Computed values

With r2SCAN, we obtain for Ba₃Pb₂SnO₉ in Cmmm, orthorhombic (at 10 GPa) (remark: doubtful) a density of states within about 0.4 eV of the Fermi level of 0.019 states/eV per atom.
With r2SCAN, we obtain for WMo2N3 in P-3m1 (+2% uniaxial strain along [0001], other dimensions held) a density of states within about 0.4 eV of the Fermi level of 0.478 states/eV per atom, an energy relative to the unstrained cell of 9.137 meV/atom and a uniaxial stress, positive in tension of 14.56 GPa.
Calculations on HfMoSe₅ in Pm, monoclinic (at 2.5 GPa) with PBEsol yield a density of states within about 0.4 eV of the Fermi level of 0.424 states/eV per atom.
Calculations on TaTiO₄ in P2₁/c, monoclinic with PBE yield a density of states within about 0.4 eV of the Fermi level of 0.489 states/eV per atom, a spin polarisation near the Fermi level of 74.97 % and a largest spin moment on one atom of 0.729 μB.
Calculations on Ti₄NiCu₃Al₄ in Pm, monoclinic with PBE yield a density of states within about 0.4 eV of the Fermi level of 0.836 states/eV per atom, a spin polarisation near the Fermi level of 3.14 % and a largest spin moment on one atom of 0.819 μB.
Calculations on Pd2Si in Pnnm (at 15 GPa) with WC yield a density of states within about 0.4 eV of the Fermi level of 0.322 states/eV per atom.
Calculations on Si₅GeP₈ in Pm, monoclinic (+3% biaxial strain in the (010) plane) with r2SCAN yield a density of states within about 0.4 eV of the Fermi level of 0.144 states/eV per atom.
With PBEsol, we obtain for Na2Hf3Cl8 in R-3m (on the lattice of Na2Ti3Cl8) a density of states within about 0.4 eV of the Fermi level of 0.370 states/eV per atom.
With LDA, we obtain for Mg2HgIn2Sn in Pm a density of states within about 0.4 eV of the Fermi level of 0.373 states/eV per atom.
Calculations on CoPtPdMn in Pmmm, orthorhombic (-2.4% uniaxial strain along [010], other dimensions held) with PBE yield a density of states within about 0.4 eV of the Fermi level of 1.016 states/eV per atom, a largest spin moment on one atom of 3.476 μB, an energy relative to the unstrained cell of 6.329 meV/atom and a uniaxial stress, positive in tension of -6.201 GPa.
Calculations on Ge₃Si₅C₅Sn₃ in R3m, rhombohedral (+4.5% biaxial strain in the (0001) plane, other dimensions held) with PBEsol yield a density of states within about 0.4 eV of the Fermi level of 0.097 states/eV per atom.
Calculations on CrTiHfN₃ in P3m1, trigonal (-1.2% uniaxial strain along [0001]) with PBEsol yield a density of states within about 0.4 eV of the Fermi level of 0.334 states/eV per atom, a largest spin moment on one atom of 1.997 μB, an energy relative to the unstrained cell of 1.622 meV/atom and a uniaxial stress, positive in tension of -3.943 GPa.
With r2SCAN, we obtain for TiNb3Co8 in P-4m2 a density of states within about 0.4 eV of the Fermi level of 1.366 states/eV per atom.
Calculations on AlP₂N₃ in C2/m, monoclinic (+1% biaxial strain in the (001) plane, other dimensions held) with vdW-DF-C09 yield a density of states within about 0.4 eV of the Fermi level of 0.153 states/eV per atom.
With PBE, we obtain for TiVO4 in P21/c (-0.8% uniaxial strain along [100]) a density of states within about 0.4 eV of the Fermi level of 0.424 states/eV per atom, a spin polarisation near the Fermi level of 90.14 %, a largest spin moment on one atom of 0.941 μB, an energy relative to the unstrained cell of 0.472 meV/atom and a uniaxial stress, positive in tension of -1.584 GPa.
Calculations on ZnCdGeO₃ in P4mm, tetragonal with LDA yield a density of states within about 0.4 eV of the Fermi level of 0.192 states/eV per atom.